compound & system & functional & remark & isotropic ¹¹⁵In hyperfine coupling [MHz] & principal ¹¹⁵In hyperfine value (smallest in size) [MHz] & principal ¹¹⁵In hyperfine value (middle in size) [MHz] & principal ¹¹⁵In hyperfine value (largest in size) [MHz] \\
\hline
In-Ga-O in the amorphous phase (In:Ga at. ratio 1:2) & In atom (neighbours O at 2.09, 2.09, 2.13, 2.16 and 2.21 Å; nearest metal Ga at 3.11 Å; 3.81 Å from the defect) at an O vacancy (charge +1; the missing O was bonded to 4 In; nearest metals In at 2.2 Å, In at 2.3 Å, In at 2.3 Å, Ga at 3.3 Å and Ga at 3.6 Å) & LAK on r2SCAN geometries & not checked against measurements; a learned potential made the glass; it may ionize in a larger cell; the isotropic part lacks core polarization; this form is never the stable one in HSE06 & 100 & 99.0 & 99.0 & 102 \\
amorphous In-Zn oxide (In:Zn = 2:1) & In atom (neighbours O at 2.06, 2.09, 2.15, 2.15 and 2.30 Å; nearest metal In at 3.38 Å; 4.75 Å from the defect) at an O vacancy (charge +1; the missing O was bonded to 3 In; nearest metals In at 1.5 Å, In at 1.9 Å, In at 3.4 Å, Zn at 3.5 Å and In at 3.5 Å) & DFT (r2SCAN) & not checked against measurements; a learned potential made the glass; it may ionize in a larger cell; this method's Ga and In couplings were 30 to 70% too small in two measured radicals; the isotropic part lacks core polarization; this form is never the stable one in HSE06 & 166 & 163 & 163 & 171 \\
amorphous InGaZnO4 of low density (5.24 g/cm³) & In atom (neighbours O at 2.07, 2.10, 2.14 and 2.14 Å; nearest metal In at 3.15 Å; 4.55 Å from the defect) at an O vacancy (charge +1; the missing O was bonded to 2 Ga and 1 Zn; nearest metals Zn at 1.8 Å, Ga at 1.8 Å, Ga at 2.8 Å, Ga at 3.7 Å and In at 3.9 Å) & LAK on r2SCAN geometries & not checked against measurements; a learned potential made the glass; the isotropic part lacks core polarization; this form is never the stable one in HSE06 & 124 & 122 & 122 & 129 \\
amorphous multicomponent oxide with In, Ga and Zn cations in a mole ratio of 1:1:2 & In atom (neighbours O at 2.02, 2.05, 2.10, 2.13 and 2.33 Å; nearest metal Ga at 3.04 Å; 5.16 Å from the defect) at an O vacancy (charge +1; the missing O was bonded to 1 In, 1 Ga and 2 Zn; nearest metals Zn at 1.8 Å, In at 2.0 Å, Zn at 2.3 Å, Ga at 2.5 Å and Zn at 3.2 Å) & DFT (r2SCAN) & not checked against measurements; a learned potential made the glass; it may ionize in a larger cell; this method's Ga and In couplings were 30 to 70% too small in two measured radicals; the isotropic part lacks core polarization; this form is never the stable one in HSE06 & 106 & 104 & 104 & 110 \\
amorphous multicomponent oxide with In, Ga and Zn cations in a mole ratio of 3:1:1 & In atom (neighbours O at 2.08, 2.12, 2.22 and 2.33 Å; nearest metal Zn at 3.25 Å; 2.24 Å from the defect) with the most spin in its sphere at an O vacancy (charge +1; the missing O was bonded to 4 In; nearest metals In at 2.2 Å, In at 2.2 Å, In at 2.3 Å, In at 2.3 Å and Ga at 3.8 Å) & HSE06 on r2SCAN geometries & not checked against measurements; a learned potential made the glass; it may ionize in a larger cell; this method's Ga and In couplings were 30 to 70% too small in two measured radicals; the isotropic part lacks core polarization; this form is never the stable one in HSE06 & 4110 & 4013 & 4017 & 4300 \\
amorphous multicomponent oxide with In, Ga and Zn cations in a mole ratio of 1:1:4 & In atom (neighbours O at 2.13, 2.22, 2.22 and 2.25 Å; H at 1.95 Å; nearest metal Zn at 3.15 Å; 1.95 Å from the defect) at an O vacancy holding one H (charge 0; as H on metal; the missing O was bonded to 2 In and 2 Zn; nearest metals In at 1.9 Å, In at 2.2 Å, Zn at 2.3 Å, Zn at 2.5 Å and In at 3.5 Å) & HSE06 on r2SCAN geometries & not checked against measurements; a learned potential made the glass; it may ionize in a larger cell; this method's Ga and In couplings were 30 to 70% too small in two measured radicals; the isotropic part lacks core polarization; this form is never the stable one in HSE06 & 1090 & 1035 & 1037 & 1198 \\
amorphous In-Ga oxide (In:Ga = 1:5) & In atom (neighbours O at 2.07, 2.09, 2.10, 2.17 and 2.34 Å; nearest metal Ga at 3.26 Å; 5.02 Å from the defect) at an O vacancy (charge +1; the missing O was bonded to 1 In and 2 Ga; nearest metals Ga at 1.5 Å, Ga at 2.5 Å, In at 2.6 Å, In at 3.4 Å and Ga at 3.6 Å) & DFT (r2SCAN) & not checked against measurements; a learned potential made the glass; this method's Ga and In couplings were 30 to 70% too small in two measured radicals; the isotropic part lacks core polarization; this form is never the stable one in HSE06 & 116 & 112 & 112 & 122 \\
amorphous In-Ga-Zn oxide (In:Ga:Zn = 3:1:2) & In atom (neighbours O at 2.11, 2.14, 2.15, 2.18 and 2.20 Å; nearest metal In at 3.13 Å; 2.02 Å from the defect) at an O vacancy (charge +1; the missing O was bonded to 3 In; nearest metals In at 2.0 Å, In at 2.0 Å, In at 2.2 Å, Ga at 3.5 Å and Zn at 3.7 Å) & DFT (r2SCAN) & not checked against measurements; a learned potential made the glass; this method's Ga and In couplings were 30 to 70% too small in two measured radicals; the isotropic part lacks core polarization; this form is never the stable one in HSE06 & 803 & 768 & 772 & 869 \\
amorphous multicomponent oxide with In, Ga and Zn cations in a mole ratio of 5:1:3 & In atom (neighbours O at 2.09, 2.10, 2.15, 2.15 and 2.27 Å; nearest metal Zn at 3.09 Å; 5.23 Å from the defect) at an O vacancy (charge +1; the missing O was bonded to 3 In and 1 Zn; nearest metals Zn at 1.8 Å, In at 2.2 Å, In at 2.3 Å, In at 2.5 Å and In at 3.6 Å) & LAK on r2SCAN geometries & not checked against measurements; a learned potential made the glass; it may ionize in a larger cell; the isotropic part lacks core polarization; this form is never the stable one in HSE06 & 69.2 & 67.8 & 68.2 & 71.5 \\
amorphous multicomponent oxide with In, Ga and Zn cations in a mole ratio of 2:3:1 & In atom (neighbours O at 2.07, 2.08, 2.11, 2.14 and 2.19 Å; nearest metal Ga at 3.14 Å; 5.97 Å from the defect) at an O vacancy holding one H (charge 0; as H on metal; the missing O was bonded to 1 In and 2 Ga; nearest metals In at 2.0 Å, Zn at 2.2 Å, In at 3.1 Å, Ga at 3.2 Å and Ga at 3.2 Å) & LAK on r2SCAN geometries & not checked against measurements; a learned potential made the glass; the isotropic part lacks core polarization; this form is never the stable one in HSE06 & 24.1 & 22.5 & 24.0 & 25.8 \\
In-Zn-O in the amorphous phase (In:Zn at. ratio 1:2) & In atom (neighbours O at 2.04, 2.11, 2.16 and 2.29 Å; nearest metal Zn at 2.83 Å; 2.13 Å from the defect) with the most spin in its sphere at an O vacancy (charge +1; the missing O was bonded to 4 In; nearest metals In at 1.9 Å, In at 2.1 Å, In at 2.5 Å, Zn at 2.9 Å and In at 2.9 Å) & HSE06 on r2SCAN geometries & not checked against measurements; a learned potential made the glass; it may ionize in a larger cell; this method's Ga and In couplings were 30 to 70% too small in two measured radicals; the isotropic part lacks core polarization; this form is never the stable one in HSE06 & 2019 & 1956 & 1961 & 2140 \\
amorphous In-Ga-Zn oxide (In:Ga:Zn = 2:1:1) & In atom (neighbours O at 2.04, 2.10, 2.11 and 2.18 Å; nearest metal Zn at 2.92 Å; 2.57 Å from the defect) at an O vacancy (charge +1; the missing O was bonded to 3 In and 1 Zn; nearest metals In at 2.1 Å, Zn at 2.2 Å, In at 2.2 Å, In at 2.6 Å and Ga at 3.3 Å) & LAK on r2SCAN geometries & not checked against measurements; a learned potential made the glass; it may ionize in a larger cell; the isotropic part lacks core polarization; this form is never the stable one in HSE06 & 213 & 210 & 212 & 217 \\
amorphous multicomponent oxide with In, Ga and Zn cations in a mole ratio of 2:1:3 & In atom (neighbours O at 2.12, 2.13, 2.17 and 2.26 Å; nearest metal In at 3.16 Å; 2.06 Å from the defect) with the most spin in its sphere at an O vacancy (charge +1; the missing O was bonded to 2 In and 1 Zn; nearest metals In at 2.1 Å, In at 2.3 Å, Zn at 2.3 Å, In at 3.0 Å and In at 3.2 Å) & LAK on r2SCAN geometries & not checked against measurements; a learned potential made the glass; the isotropic part lacks core polarization; this form is never the stable one in HSE06 & 3344 & 3258 & 3260 & 3514 \\
amorphous multicomponent oxide with In, Ga and Zn cations in a mole ratio of 2:1:2 & In atom (neighbours O at 2.10, 2.10, 2.11, 2.17 and 2.32 Å; nearest metal Zn at 3.08 Å; 5.3 Å from the defect) at an O vacancy (charge +1; the missing O was bonded to 3 In; nearest metals In at 2.1 Å, In at 2.2 Å, In at 2.6 Å, In at 3.3 Å and Zn at 3.5 Å) & HSE06 on r2SCAN geometries & not checked against measurements; a learned potential made the glass; this method's Ga and In couplings were 30 to 70% too small in two measured radicals; the isotropic part lacks core polarization; this form is never the stable one in HSE06 & 55.7 & 54.7 & 54.9 & 57.5 \\
amorphous multicomponent oxide with In, Ga and Zn cations in a mole ratio of 1:4:1 & In atom (neighbours O at 2.11, 2.20, 2.20, 2.23, 2.24 and 2.33 Å; nearest metal Ga at 3.26 Å; 4.68 Å from the defect) at an O vacancy (charge +1; the missing O was bonded to 1 In, 2 Ga and 1 Zn; nearest metals In at 2.1 Å, Ga at 2.4 Å, Zn at 2.6 Å, Ga at 2.8 Å and Zn at 3.2 Å) & DFT (r2SCAN) & not checked against measurements; a learned potential made the glass; this method's Ga and In couplings were 30 to 70% too small in two measured radicals; the isotropic part lacks core polarization; this form is never the stable one in HSE06 & 102 & 102 & 102 & 103 \\
In-Zn-O in the amorphous phase (In:Zn at. ratio 1:5) & In atom (neighbours O at 2.04, 2.09, 2.11, 2.26 and 2.28 Å; nearest metal Zn at 3.05 Å; 4.78 Å from the defect) at an O vacancy holding two H (charge +1; as two H on metals; the missing O was bonded to 4 Zn; nearest metals Zn at 1.8 Å, Zn at 1.9 Å, Zn at 2.3 Å, Zn at 2.4 Å and Zn at 3.1 Å) & HSE06 on r2SCAN geometries & a learned potential made the glass; the structure isn't a minimum in HSE06; this method's Ga and In couplings were 30 to 70% too small in two measured radicals; the isotropic part lacks core polarization; this form is never the stable one in HSE06 & -42.1 & -40.1 & -42.8 & -43.4 \\
In-Zn-O in the amorphous phase (In:Zn at. ratio 1:1) & In atom (neighbours O at 2.06, 2.15, 2.18, 2.23 and 2.26 Å; nearest metal Zn at 3.03 Å; 2.23 Å from the defect) at an O vacancy (charge +1; the missing O was bonded to 2 In and 1 Zn; nearest metals In at 2.0 Å, Zn at 2.1 Å, In at 2.2 Å, In at 3.1 Å and In at 3.3 Å) & LAK on r2SCAN geometries & not checked against measurements; a learned potential made the glass; it may ionize in a larger cell; the isotropic part lacks core polarization; this form is never the stable one in HSE06 & 134 & 123 & 125 & 154 \\
amorphous In-Ga oxide (In:Ga = 1:1) & In atom (neighbours O at 2.06, 2.11, 2.12, 2.28 and 2.37 Å; nearest metal In at 3.20 Å; 2.33 Å from the defect) at an O vacancy (charge +1; the missing O was bonded to 2 In and 1 Ga; nearest metals In at 2.1 Å, In at 2.3 Å, Ga at 3.3 Å, In at 3.4 Å and In at 3.6 Å) & DFT (r2SCAN) & not checked against measurements; a learned potential made the glass; it may ionize in a larger cell; this method's Ga and In couplings were 30 to 70% too small in two measured radicals; the isotropic part lacks core polarization; this form is never the stable one in HSE06 & 501 & 493 & 494 & 517 \\
In-Ga-O in the amorphous phase (In:Ga at. ratio 2:1) & In atom (neighbours O at 2.12, 2.18, 2.23, 2.24 and 2.32 Å; nearest metal Ga at 3.39 Å; 2.28 Å from the defect) at an O vacancy (charge +1; the missing O was bonded to 1 In and 2 Ga; nearest metals Ga at 1.8 Å, Ga at 2.1 Å, In at 2.3 Å, In at 3.1 Å and In at 3.5 Å) & HSE06 on r2SCAN geometries & not checked against measurements; a learned potential made the glass; it may ionize in a larger cell; this method's Ga and In couplings were 30 to 70% too small in two measured radicals; the isotropic part lacks core polarization; this form is never the stable one in HSE06 & 916 & 893 & 896 & 957 \\
In-Ga-O in the amorphous phase (In:Ga at. ratio 3:1) & In atom (neighbours O at 2.09, 2.17, 2.18, 2.22, 2.23 and 2.30 Å; nearest metal In at 3.22 Å; 7.03 Å from the defect) at an O vacancy holding one H (charge 0; as H on metal; the missing O was bonded to 2 In and 2 Ga; nearest metals Ga at 2.0 Å, In at 2.3 Å, Ga at 2.4 Å, In at 2.4 Å and Ga at 3.4 Å) & HSE06 on r2SCAN geometries & not checked against measurements; a learned potential made the glass; it may ionize in a larger cell; this method's Ga and In couplings were 30 to 70% too small in two measured radicals; the isotropic part lacks core polarization; this form is never the stable one in HSE06 & 55.8 & 55.3 & 55.5 & 56.7 \\
amorphous multicomponent oxide with In, Ga and Zn cations in a mole ratio of 4:1:1 & In atom (neighbours O at 2.12, 2.14, 2.18, 2.19, 2.20 and 2.28 Å; nearest metal In at 3.13 Å; 2.72 Å from the defect) at interstitial H (charge 0; as H on metal; nearest metals Zn at 1.7 Å, In at 2.7 Å, In at 2.7 Å, In at 2.8 Å and In at 3.0 Å) & DFT (r2SCAN) & a learned potential made the glass; this method's Ga and In couplings were 30 to 70% too small in two measured radicals; the isotropic part lacks core polarization; this form is never the stable one in HSE06 & -65.4 & -63.3 & -64.9 & -67.8 \\
amorphous multicomponent oxide with In, Ga and Zn cations in a mole ratio of 1:2:1 & In atom (neighbours O at 2.08, 2.13, 2.14, 2.18 and 2.20 Å; H at 2.09 Å; nearest metal Ga at 2.91 Å; 2.09 Å from the defect) at an O vacancy holding two H (charge +1; as H2; the missing O was bonded to 2 In, 1 Ga and 1 Zn; nearest metals Zn at 2.3 Å, In at 2.3 Å, In at 2.5 Å, Ga at 2.5 Å and In at 3.3 Å) & LAK on r2SCAN geometries & not checked against measurements; a learned potential made the glass; the isotropic part lacks core polarization; this form is never the stable one in HSE06 & 378 & 344 & 346 & 442 \\
amorphous multicomponent oxide with In, Ga and Zn cations in a mole ratio of 1:3:6 & In atom (neighbours O at 2.04, 2.09, 2.13, 2.16 and 2.21 Å; nearest metal Ga at 2.99 Å; 4.52 Å from the defect) at an O vacancy (charge +1; the missing O was bonded to 4 Zn; nearest metals Zn at 1.8 Å, Zn at 2.1 Å, Zn at 2.7 Å, Zn at 2.8 Å and Ga at 3.5 Å) & HSE06 on r2SCAN geometries & not checked against measurements; a learned potential made the glass; this method's Ga and In couplings were 30 to 70% too small in two measured radicals; the isotropic part lacks core polarization; this form is never the stable one in HSE06 & 102 & 99.0 & 99.0 & 109 \\
amorphous multicomponent oxide with In, Ga and Zn cations in a mole ratio of 5:1:6 & In atom (neighbours O at 2.09, 2.09, 2.10, 2.14 and 2.34 Å; nearest metal Zn at 2.90 Å; 2.5 Å from the defect) at an O vacancy (charge +1; the missing O was bonded to 2 In and 2 Zn; nearest metals In at 2.0 Å, Zn at 2.0 Å, In at 2.5 Å, Zn at 2.7 Å and Zn at 3.1 Å) & HSE06 on r2SCAN geometries & not checked against measurements; a learned potential made the glass; it may ionize in a larger cell; this method's Ga and In couplings were 30 to 70% too small in two measured radicals; the isotropic part lacks core polarization; this form is never the stable one in HSE06 & 504 & 489 & 491 & 533 \\